First-principles data

1. 4H-SiC(0001) with each outermost Si atom capped by a single OH, reaction O-H* + HfCl4 → O-HfCl3* + HCl, in-plane cell area 0.98 nm², pressure of the gas 10 Pa: transition-state theory on r2SCAN+rVV10 (remark: this method missed its lab check on sticking probabilities; an unconfirmed saddle; on the hexagonally stacked one of this polytype's two terraces; with estimated vibrations) Arrhenius activation energy of the reaction from the adsorbed state (250 °C) 0.35 eV, log10 of the prefactor of the reaction from the adsorbed state in s⁻¹ (250 °C) 13.9, log10 of the rate constant of the reaction from the adsorbed state in s⁻¹ (250 °C) 10.5, log10 of the reverse rate constant in s⁻¹ (250 °C) 5.6, log10 of the reaction probability per collision (250 °C) 0.0
2. bare (110) face of tungsten, reaction HfI4 → HfI3* + I* at a full inhibitor layer of butanethiol (bound by BuSH → C4H9* + S* + ½ H2; 2.7 per nm²), in-plane cell area 1.48 nm², pressure of the gas 10 Pa: transition-state theory on rev-vdW-DF2//r2SCAN+rVV10 (remark: not checked against measurements; from a constrained structure, not a true saddle; the inhibitors move aside, over an unknown barrier; the top may be a constrained point on the way into the layer; with estimated vibrations) Arrhenius activation energy of the reaction from the adsorbed state (250 °C) 0.60 eV, log10 of the rate constant of the reaction from the adsorbed state in s⁻¹ (250 °C) 6.4, log10 of the reverse rate constant in s⁻¹ (250 °C) 0.3, log10 of the forward rate per site in s⁻¹, ignoring the reverse reaction (250 °C) -2.5
3. clean TiN(100), reaction [C4H9O3P]H* + HfCl4 → [C4H9O3P]HfCl3* + HCl at a full inhibitor layer of butylphosphonic acid (bound by BuPO3H2 → PC4H10O3* + ½ H2; 5.6 per nm²), less one molecule per cell,, in-plane cell area 1.78 nm², pressure of the gas 10 Pa: transition-state theory on optB88-vdW//r2SCAN+rVV10 (remark: not checked against measurements; an unconfirmed saddle; with estimated vibrations) Arrhenius activation energy of the reaction from the adsorbed state (250 °C) 1.74 eV, log10 of the rate constant of the reaction from the adsorbed state in s⁻¹ (250 °C) -5.2, log10 of the reverse rate constant in s⁻¹ (250 °C) 7.3, log10 of the reaction probability per collision (250 °C) -16.8
4. bare Ru(0001), reaction Hf(OtBu)4 → C16H35HfO4* + H* (by C-H scission; Hf(OtBu)4 = tetrakis(tert-butoxo)hafnium) at a full inhibitor layer of (dimethylamino)trimethylsilane (bound by SiMe3(NMe2) → SiC5H14N* + ½ H2; 1.9 per nm²), less one molecule per cell,, 1.57 nm² cell, gas at 10 Pa: transition-state theory on r2SCAN+rVV10 (remark: not checked against measurements; an unconfirmed saddle; the inhibitors move aside, over an unknown barrier; with estimated vibrations) Arrhenius activation energy of the reaction from the adsorbed state (250 °C) 0.34 eV, log10 of the prefactor of the reaction from the adsorbed state in s⁻¹ (250 °C) 11.4, log10 of the rate constant of the reaction from the adsorbed state in s⁻¹ (250 °C) 8.1, log10 of the reverse rate constant in s⁻¹ (250 °C) 4.9, log10 of the reaction probability per collision (250 °C) -1.9
5. Si(100)-(2×1), with one H on each dimer atom, reaction Si-H* + Ru(dmbd)(CO)3 → Si-Ru(CO)3(dmbd·H)* (Ru(dmbd)(CO)3 = tricarbonyl(2,3-dimethylbutadiene)ruthenium), 1.18 nm² cell, gas at 10 Pa: transition-state theory on r2SCAN+rVV10 (remark: this method missed its lab check on sticking probabilities; the saddle may be that of another motion) Arrhenius activation energy of the reaction from the adsorbed state (250 °C) 1.44 eV, log10 of the prefactor of the reaction from the adsorbed state in s⁻¹ (250 °C) 12.5, log10 of the rate constant of the reaction from the adsorbed state in s⁻¹ (250 °C) -1.4, log10 of the reverse rate constant in s⁻¹ (250 °C) 1.4, log10 of the forward rate per site in s⁻¹, ignoring the reverse reaction (250 °C) -10.8
6. SiOCH, modeled as methylated amorphous SiO<sub>2</sub> with 2.8 Si-CH<sub>3</sub> and 1.4 OH per nm², reaction Ru(tmm)(CO)3 → Ru(tmm)(CO)2* + CO (Ru(tmm)(CO)3 = tricarbonyl(trimethylenemethane)ruthenium) at a full inhibitor layer of HCOOH (bound by HCOOH + OH* → CHO2* + H2O; 1.4 per nm²), in-plane cell area 1.45 nm², pressure of the gas 10 Pa: transition-state theory on rev-vdW-DF2//r2SCAN+rVV10 (remark: not checked against measurements; an unconfirmed saddle; one patch of a glass that a learned potential made; the slab may have a lower form; with estimated vibrations) Arrhenius activation energy of the reaction from the adsorbed state (250 °C) 1.72 eV, log10 of the rate constant of the reaction from the adsorbed state in s⁻¹ (250 °C) -3.5, log10 of the reverse rate constant in s⁻¹ (250 °C) 9.9, log10 of the reaction probability per collision (250 °C) -18.1
7. amorphous Ta<sub>2</sub>O<sub>5</sub> surface bearing 4.7 OH groups per nm², reaction O-H* + Ru(tmm)(CO)3 → O-Ru(CO)3(tmm·H)* (Ru(tmm)(CO)3 = tricarbonyl(trimethylenemethane)ruthenium) at a full inhibitor layer of acetylacetone (enol) (bound by Hacac + OH* → C5H7O2* + H2O; 3.1 per nm²), less one molecule per cell,, in-plane cell area 1.27 nm², pressure of the gas 10 Pa: transition-state theory on ωB97M-V//r2SCAN+rVV10 (remark: not checked against measurements; one patch of a glass that a learned potential made; the slab has a lower form; with estimated vibrations) Arrhenius activation energy of the reaction from the adsorbed state (250 °C) 0.99 eV, log10 of the rate constant of the reaction from the adsorbed state in s⁻¹ (250 °C) 2.6, log10 of the reverse rate constant in s⁻¹ (250 °C) 3.7, log10 of the forward rate per site in s⁻¹, ignoring the reverse reaction (250 °C) -3.4
8. a-WO<sub>3</sub> with 4.1 OH/nm² (W native oxide model), reaction O-H* + Ru(EtCp)2 → O-Ru(EtCp)* + EtCpH (Ru(EtCp)2 = bis(ethylcyclopentadienyl)ruthenium) at a full inhibitor layer of butylphosphonic acid (bound by BuPO3H2 + OH* → PC4H10O3* + H2O; 1.4 per nm²), in-plane cell area 1.46 nm², pressure of the gas 10 Pa: transition-state theory on r2SCAN+rVV10 (remark: not checked against measurements; an upper limit; from a constrained structure, not a true saddle; its electronic state is in doubt; one patch of a glass that a learned potential made; with estimated vibrations) Arrhenius activation energy of the reaction from the adsorbed state (250 °C) 1.27 eV, log10 of the prefactor of the reaction from the adsorbed state in s⁻¹ (250 °C) 13.2, log10 of the rate constant of the reaction from the adsorbed state in s⁻¹ (250 °C) 0.9
9. amorphous Al2O3 with 7.2 OH per nm², reaction O-H* + SiMe3(NEt2) → O-SiMe3* + HNEt2 (SiMe3(NEt2) = (diethylamino)trimethylsilane), 1.11 nm² cell, gas at 10 Pa: transition-state theory on HSE06-D3(BJ)//r2SCAN+rVV10 (remark: r2SCAN+rVV10 missed its lab check on sticking probabilities; one patch of a glass that a learned potential made; the slab has a lower form) Arrhenius activation energy of the reaction from the adsorbed state (250 °C) 1.05 eV, log10 of the rate constant of the reaction from the adsorbed state in s⁻¹ (250 °C) 0.9, log10 of the reverse rate constant in s⁻¹ (250 °C) -3.4, log10 of the reaction probability per collision (250 °C) -7.5
10. amorphous Si3N4 with 4.3 NH2 and 4.3 NH per nm², reaction [CHO2]* + MoO2Cl2 → Cl* + [CHO2]MoO2Cl at a full inhibitor layer of HCOOH (bound by HCOOH + NH2* → CHO2* + NH3; 4.3 per nm²), 1.16 nm² cell, gas at 10 Pa: transition-state theory on rev-vdW-DF2//r2SCAN+rVV10 (remark: not checked against measurements; from a constrained structure, not a true saddle; its edge-sharing tetrahedra may be unusually reactive; one patch of a glass that a learned potential made; the slab has a lower form; with estimated vibrations) Arrhenius activation energy of the reaction from the adsorbed state (400 °C) 0.51 eV, log10 of the rate constant of the reaction from the adsorbed state in s⁻¹ (400 °C) 9.4, log10 of the reaction probability per collision (400 °C) -3.5
11. amorphous HfO<sub>2</sub> surface bearing 6.7 OH groups per nm², reaction OH* + AcOH → OAc* + H2O (AcOH = acetic acid), in-plane cell area 1.19 nm², pressure of the gas 10 Pa: transition-state theory on ωB97M-V//r2SCAN+rVV10 (remark: r2SCAN+rVV10 missed its lab check on sticking probabilities; one patch of a glass that a learned potential made; with estimated vibrations) Arrhenius activation energy of the reaction from the adsorbed state (250 °C) 0.27 eV, log10 of the rate constant of the reaction from the adsorbed state in s⁻¹ (250 °C) 10.6, log10 of the reverse rate constant in s⁻¹ (250 °C) 12.5, log10 of the reaction probability per collision (250 °C) 0.0
12. bare (111) face of copper, reaction Ru(tmm)(CO)3 → Ru(tmm)(CO)2* + CO* (Ru(tmm)(CO)3 = tricarbonyl(trimethylenemethane)ruthenium) at a full inhibitor layer of 1-hexyne (bound by BuCCH → C6H9* + ½ H2; 6.1 per nm²), in-plane cell area 1.48 nm², pressure of the gas 10 Pa: transition-state theory on r2SCAN+rVV10 (remark: not checked against measurements; a surface atom is drawn up, over an unknown barrier; from a constrained structure, not a true saddle; its electronic state is in doubt; with estimated vibrations) Arrhenius activation energy of the reaction from the adsorbed state (250 °C) 3.48 eV, log10 of the prefactor of the reaction from the adsorbed state in s⁻¹ (250 °C) 13.0, log10 of the rate constant of the reaction from the adsorbed state in s⁻¹ (250 °C) -20.5, log10 of the reaction probability per collision (250 °C) -36.1
13. amorphous TiO<sub>2</sub> surface bearing 4.1 OH groups per nm², reaction O-H* + HfCp2Me2 → O-Hf(C5H5)2Me* + CH4 (HfCp2Me2 = bis(cyclopentadienyl)dimethylhafnium), in-plane cell area 1.46 nm², pressure of the gas 10 Pa: transition-state theory on HSE06-D3(BJ)//r2SCAN+rVV10 (remark: r2SCAN+rVV10 missed its lab check on sticking probabilities; one patch of a glass that a learned potential made) Arrhenius activation energy of the reaction from the adsorbed state (250 °C) 0.33 eV, log10 of the rate constant of the reaction from the adsorbed state in s⁻¹ (250 °C) 8.6, log10 of the reverse rate constant in s⁻¹ (250 °C) -12.1, log10 of the reaction probability per collision (250 °C) 0.0
14. bare (110) face of molybdenum, reaction Hf(NMe2)4 → C8H23HfN4* + H* (by C-H scission; Hf(NMe2)4 = tetrakis(dimethylamido)hafnium) at a full inhibitor layer of (dimethylamino)trimethylsilane (bound by SiMe3(NMe2) → SiC5H14N* + ½ H2; 2.0 per nm²), in-plane cell area 1.54 nm², pressure of the gas 10 Pa: transition-state theory on rev-vdW-DF2//r2SCAN+rVV10 (remark: not checked against measurements; an unconfirmed saddle; the inhibitors move aside, over an unknown barrier; with estimated vibrations) Arrhenius activation energy of the reaction from the adsorbed state (250 °C) 0.91 eV, log10 of the rate constant of the reaction from the adsorbed state in s⁻¹ (250 °C) 0.4, log10 of the reverse rate constant in s⁻¹ (250 °C) 10.1, log10 of the reaction probability per collision (250 °C) -15.1
15. Cu native-oxide surrogate, Cu<sub>2</sub>O(100) with 5.6 bridging OH per square nanometer, reaction HfCl4 → HfCl3* + Cl* at a full inhibitor layer of ethanol (bound by EtOH + OH* → C2H5O* + H2O; 5.6 per nm²), less one molecule per cell,, in-plane cell area 1.43 nm², pressure of the gas 10 Pa: transition-state theory on rev-vdW-DF2//r2SCAN+rVV10 (remark: not checked against measurements; a higher saddle may lie on the way; with estimated vibrations) Arrhenius activation energy of the reaction from the adsorbed state (250 °C) 0.27 eV, log10 of the rate constant of the reaction from the adsorbed state in s⁻¹ (250 °C) 10.3, log10 of the forward rate per site in s⁻¹, ignoring the reverse reaction (250 °C) 3.2
16. model native oxide of Mo: a-MoO<sub>3</sub>, 4.1 OH nm⁻², reaction O-H* + MoO2Cl2 → O-MoO2Cl* + HCl at a full inhibitor layer of butanethiol (bound by BuSH + OH* → C4H9S* + H2O; 4.1 per nm²), less one molecule per cell,, in-plane cell area 1.46 nm², pressure of the gas 10 Pa: transition-state theory on HSE06-D3(BJ)//r2SCAN+rVV10 (remark: not checked against measurements; one patch of a glass that a learned potential made; with estimated vibrations) Arrhenius activation energy of the reaction from the adsorbed state (400 °C) 0.96 eV, log10 of the rate constant of the reaction from the adsorbed state in s⁻¹ (400 °C) 6.0, log10 of the reverse rate constant in s⁻¹ (400 °C) 12.8, log10 of the reaction probability per collision (400 °C) -3.9
17. amorphous RuO<sub>2</sub> film on Ru(0001) bearing 3.8 OH/nm² (model of the native oxide on Ru), reaction O-H* + HfCl4 → O-HfCl3* + HCl, in-plane cell area 1.57 nm², pressure of the gas 10 Pa: transition-state theory on optB88-vdW//r2SCAN+rVV10 (remark: r2SCAN+rVV10 missed its lab check on sticking probabilities; a structure isn't fully relaxed; includes a change of the surface's moments; its electronic state is in doubt; one patch of a glass that a learned potential made; with estimated vibrations) Arrhenius activation energy of the reaction from the adsorbed state (250 °C) 0.98 eV, log10 of the rate constant of the reaction from the adsorbed state in s⁻¹ (250 °C) 2.4
18. amorphous Si<sub>2</sub>N<sub>2</sub>O (1.7 NH<sub>2</sub>/nm², 3.4 OH/nm², 3.4 NH/nm²), reaction AsH3 → AsH2* + H* (with the H going to the surface's N or O, opening one of the surface's Si-N bonds), in-plane cell area 1.18 nm², pressure of the gas 10 Pa: transition-state theory on ωB97M-V//r2SCAN+rVV10 (remark: r2SCAN+rVV10 missed its lab check on sticking probabilities; its edge-sharing tetrahedra may be unusually reactive; one patch of a glass that a learned potential made; the slab has a lower form) Arrhenius activation energy of the reaction from the adsorbed state (250 °C) 1.95 eV, log10 of the rate constant of the reaction from the adsorbed state in s⁻¹ (250 °C) -7.3, log10 of the reverse rate constant in s⁻¹ (250 °C) -3.3, log10 of the forward rate per site in s⁻¹, ignoring the reverse reaction (250 °C) -15.3
19. bare TiSi<sub>2</sub>(001) in the C54 phase, reaction MoO2Cl2 → MoOCl2* + O* at a full inhibitor layer of 3-hexyne (bound by hexyne → C6H9* + H*; 2.6 per nm²), in-plane cell area 1.57 nm², pressure of the gas 10 Pa: transition-state theory on r2SCAN+rVV10 (remark: not checked against measurements; from a constrained structure, not a true saddle; its electronic state is in doubt; the slab has a lower form; with estimated vibrations) Arrhenius activation energy of the reaction from the adsorbed state (400 °C) 0.94 eV, log10 of the prefactor of the reaction from the adsorbed state in s⁻¹ (400 °C) 13.2, log10 of the rate constant of the reaction from the adsorbed state in s⁻¹ (400 °C) 6.2, log10 of the reverse rate constant in s⁻¹ (400 °C) 11.0, log10 of the forward rate per site in s⁻¹, ignoring the reverse reaction (400 °C) 4.2